Calculated properties

Q: What does r2SCAN meta-GGA give for tetragonal BaCu8P4 (space group I4/m, no. 87) (r2SCAN-optimized geometry)?
A: The specific Sharvin conductance, (001) plane is 0.483 ×10¹⁵ S/m², the specific Sharvin conductance, (100) plane is 0.269 ×10¹⁵ S/m², the specific Sharvin conductance, (110) plane is 0.273 ×10¹⁵ S/m², the specific Sharvin conductance, (101) plane is 0.469 ×10¹⁵ S/m² and the specific Sharvin conductance, (111) plane is 0.457 ×10¹⁵ S/m².

Task: estimate the r2SCAN meta-GGA result for Ni3B (space group Pnma) (r2SCAN structure, axes c < a < b).
Answer: specific Sharvin conductance, (111) plane 0.711 ×10¹⁵ S/m²

Q: What does r2SCAN meta-GGA give for TaCoB2 (space group Pnma) (r2SCAN structure, axes b < a < c)?
A: The specific Sharvin conductance, (111) plane is 0.259 ×10¹⁵ S/m².

Task: estimate the LAK result for cubic YCd3 (space group Fm-3m, no. 225) (r2SCAN-optimized geometry).
Answer: specific Sharvin conductance, (001) plane 0.445 ×10¹⁵ S/m², specific Sharvin conductance, (110) plane 0.475 ×10¹⁵ S/m² and specific Sharvin conductance, (111) plane 0.511 ×10¹⁵ S/m²

Task: estimate the r2SCAN + spin-orbit coupling result for Ni5Ga3 (space group Cmmm) (with the a axis shorter than b) (remark: not checked against measurements).
Answer: specific Sharvin conductance, (111) plane 0.580 ×10¹⁵ S/m² and orientation-averaged ballistic conductance per unit area 0.575 ×10¹⁵ S/m²

Q: What does LAK give for Zr3Rh5 (space group Cmcm) (r2SCAN structure, axes b < c < a)?
A: The specific Sharvin conductance, (001) plane is 0.274 ×10¹⁵ S/m², the specific Sharvin conductance, (100) plane is 0.311 ×10¹⁵ S/m², the specific Sharvin conductance, (010) plane is 0.285 ×10¹⁵ S/m², the specific Sharvin conductance, (110) plane is 0.295 ×10¹⁵ S/m², the specific Sharvin conductance, (101) plane is 0.308 ×10¹⁵ S/m² and the specific Sharvin conductance, (011) plane is 0.283 ×10¹⁵ S/m².

Task: estimate the LAK result for C49 TiSi2 (DFT-r2SCAN optimised structure, a0 < c0 < b0).
Answer: specific Sharvin conductance, (111) plane 0.379 ×10¹⁵ S/m²

Task: estimate the DFT (PBEsol) result for LaIr2Ge2 (space group P4/nmm) (r2SCAN structure).
Answer: specific Sharvin conductance, (001) plane 0.202 ×10¹⁵ S/m², specific Sharvin conductance, (100) plane 0.559 ×10¹⁵ S/m², specific Sharvin conductance, (110) plane 0.545 ×10¹⁵ S/m², specific Sharvin conductance, (101) plane 0.531 ×10¹⁵ S/m² and specific Sharvin conductance, (111) plane 0.530 ×10¹⁵ S/m²